Calculated properties

r2SCAN run on amorphous Ga-Zn mixed oxide with a molar Ga-to-Zn ratio of 5:1, O atom (bonded to 2 Ga and 1 Zn; to 3 Ga and 1 Zn without the defect; 2.88 Å from the defect) at an O vacancy holding one H (charge -1; as H on metal; the missing O was bonded to 3 Ga; nearest metals Ga at 1.6 Å, Ga at 2.1 Å, Ga at 2.2 Å, Zn at 3.2 Å and Ga at 3.6 Å) (remark: not checked against measurements; a learned potential made the glass; metals trap two of the electrons; without the cell's charged background, about 0.2 eV higher per unit of positive charge; with the core hole its sign may differ) finished: initial-state O 1s core-level shift (CLS) from the mean O binding energy in the defect-free film = -0.52 eV, initial-state O 1s core-level binding energy shift relative to the same atom in the defect-free structure = -0.36 eV